DFT results

r2SCAN+rVV10 predicts that the reaction Hf(NMe2)4 → C8H23HfN4* + H* (by C-H scission; Hf(NMe2)4 = tetrakis(dimethylamido)hafnium) at a full inhibitor layer of butanal (bound by butanal → C4H7O* + ½ H2; 5.9 per nm²), less one molecule per cell, on bare Mo(110) surface (cell footprint 1.54 nm²) has a Bader charge on the reacting Mo atom in the transition state of 0.09 e, a Bader charge on the reacting C atom in the transition state of 0.49 e and a Bader charge on the reacting H atom in the transition state of -0.29 e.